Computed values

Si2GeSb3Te9 (Cm); r2SCAN+rVV10 (remark: doubtful: it includes the strain energy of another functional's geometry); energy of mixing from GeSbTe3 and SiSbTe3 in the R3m structure -5.71 meV/atom
SiGe2Sb3Te9 (Cm); r2SCAN+rVV10 (remark: doubtful: it includes the strain energy of another functional's geometry); energy of mixing from GeSbTe3 and SiSbTe3 in the R3m structure -4.4 meV/atom